Calculated properties

Compound; Space group; Case; Functional; Remark; Result
Ti₂AlN; P6₃/mmc; fluorine interstitial migration; r2SCAN+rVV10 on rescaled r2SCAN geometries; not checked against measurements; "migration barrier for diffusion in three dimensions (without zero-point energy) 5.37 eV; migration barrier for diffusion in three dimensions (with zero-point energy from r2SCAN) 5.39 eV"
thermal ALD of Ni2Al3 on Al-terminated Ni2Al3(10-11) from NiCp(NO), then AlCl3, then H2; -; doses: 10 Pa for 2 s then 100 Pa for 10 s then 100 Pa for 10 s, with 5 s purges; a mean-field microkinetic model on optB88-vdW//rev-vdW-DF2 (worse than guessing on published processes); "this model missed its lab check; growth from the precursor alone may be false; the model has no sink for the precursor's carbon, so any that stays limits growth; saturation is unsure, as dense layers rebuild the surface; no growth of Ni2Al3, with solid C favoured; that may be false, as this functional puts deposition too far uphill"; "net Al growth per cycle (200 °C) 0.00 atoms/nm²; net Ni growth per cycle (200 °C) 0.00 atoms/nm²; net Al growth per cycle (300 °C) -0.0067 atoms/nm²; net Ni growth per cycle (300 °C) 0.00 atoms/nm²"